DFT results

Compound  Symmetry  System  Functional  Theoretical band gap [eV]
WTeO6  R-3  +3% biaxial strain in the (0001) plane  GLLB-SC  2.85